Na2ZrN2 in P-3m1, neutral N vacancy by r²SCAN => change of the net moment by a vacancy 0.58 μB
Mg2CdS3 in Cc, neutral Cd vacancy by r²SCAN+rVV10 => change of the net moment by a vacancy 0.00 μB
BeMgTe2 in I-42d, #122, point defect Va_Mg^{0} by r²SCAN => change of the net moment by a vacancy 0.00 μB
Mo2LiO4 in Imma, #74, point defect Va_Mo^{0} by r²SCAN+U => change of the net moment by a vacancy 2 μB